TaNbV2N4 (Pmm2) / HSE06 / volume 10 Å³ per atom
ordered Mg$_{0.6}$Zn$_{0.4}$O (No. 139) / LDA / volume 9 Å³ per atom
ordered Sc$_{0.75}$Al$_{0.25}$N (No. 221), biaxial ε$_{∥}$ = +3%, (001) plane / PET-OMat-S (machine-learned potential) / volume 11 Å³ per atom
Al1 Ba1 Cu2 S4 (No. 121) / vdW-DF2 / volume 23 Å³ per atom
methane (No. 15), at a pressure of 8 GPa / r2SCAN+D3(BJ) / volume 6 Å³ per atom
Ga4Se3S (Cm) / BEEF-vdW / volume 26 Å³ per atom
beta-silver cadmium iodide (No. 121), biaxial ε$_{∥}$ = -2.4%, (100) plane / PET-OMat-S (machine-learned potential) / volume 40 Å³ per atom
Si4 Ta1 Zr3 (No. 6) / r2SCAN / volume 17 Å³ per atom
Hf1 N6 Nb3 Ta2 (No. 187) / OFR2 / volume 11 Å³ per atom
Sr2MnCdO2Se2 (Cm) / HSEsol / volume 22 Å³ per atom
La2Ag2O5 (C2/m), at 4 GPa / r2SCAN / volume 15 Å³ per atom
NiRhAl2 (Fm-3m) / HSE12s / volume 12 Å³ per atom
Mn1 P2 Ru1 Y1 (No. 119) / MS0 / volume 15 Å³ per atom
Mo1 N4 Ti2 V1 (No. 187) / r2SCAN / volume 9 Å³ per atom
Mg2SeS (P4/mmm), 1 + 1 superlattice / r2SCAN / volume 19 Å³ per atom
Cd5MgS4Se2 (Pmm2) / r2SCAN / volume 26 Å³ per atom